Calculated properties

Q: What does revTPSS give for Cs₂Cd₂PSb in P4mm, #99 (remark: doubtful: it includes the strain energy of another functional's geometry)?
A: The formation energy per atom is -0.35 eV per atom.